First-principles data

With PBEsol, we obtain for Hf2ZrPt (space group P4/mmm) an elastic tensor component C13 of 110.2 GPa, an elastic tensor component C33 of 158.7 GPa, an elastic tensor component C44 of 83.58 GPa, a Drude plasma energy ħω_p averaged over directions of 4.319 eV, a basal-plane Drude plasma energy ħω_p of 4.598 eV and a Drude plasma energy ħω_p along the c axis of 3.700 eV.
With r2SCAN, we obtain for Ti3Ga5 (space group Pmmm) a DOS within ~0.2 eV of EF of 0.465 states/eV per atom.
Calculations on CsRbAuBi (space group Ama2) (on the lattice of CsKAuBi) with evGW0@PBEsol yield a theoretical energy gap of 1.67 eV.
Calculations on ordered SnSe0.75Te0.25 (space group R-3m) ((0001) plane strained biaxially by -0.75%) with r2SCAN yield an elastic strain energy of 0.783 meV/atom and a mean in-plane stress (negative in compression) of -0.555 GPa.
With HSE06, we obtain for MgZn2SeTe2 (space group Imm2) a theoretical energy gap of 2.47 eV.
Calculations on Mg2Nb2O7 (space group C2/m) with PET-OMAD-S (machine-learned potential) yield a lowest zone-center optical phonon frequency (negative if imaginary) of 11.06 cm⁻¹.
With BEEF-vdW, we obtain for stannite Cu2ZnSiTe4 (space group I-42m) (+2.4% biaxial strain in the (100) plane) (remark: without LO-TO splitting) a maximum zone-center phonon frequency (no LO-TO splitting) of 324 cm⁻¹.
Calculations on SrZrO3 (space group Pnma) ((001) plane strained biaxially by -1%) with r2SCAN yield an elastic strain energy of 2.509 meV/atom and a mean in-plane stress (negative in compression) of -2.925 GPa.
Calculations on ScNb3Zr2 (space group P-62m) with r2SCAN yield an E_form of 0.23 eV/atom.
Calculations on W2VB4 (space group Immm) with optB88-vdW (remark: doubtful: it includes the strain energy of another functional's geometry) yield an E_form of -0.47 eV/atom.
With r2SCAN+rVV10+SOC, we obtain for Cu2Ga2Te3S (space group C2) a volume per atom of 24.6 Å³/atom.
Calculations on Y3PdGa2 (space group P4/mmm) with HSE06 yield an incompressibility of 75 GPa.
With r2SCAN, we obtain for Cu2HgSiSeS2Te (space group Cm) (remark: without LO-TO splitting) a maximum zone-center phonon frequency (no LO-TO splitting) of 463 cm⁻¹.
Calculations on Sr2Sn3O8 (space group C2/m) with r2SCAN yield a mean bond length at the Sr site for 6-fold coordination of 2.537 Å.
Calculations on Cu2SbPS8 (space group C2) with r2SCAN+D3(BJ) yield a lowest zone-center optical phonon frequency (negative if imaginary) of 54.33 cm⁻¹.
Calculations on GaBNAs (space group P-6m2) (under an applied pressure of 0.5 GPa) with PBE0 yield a theoretical energy gap of 0.96 eV.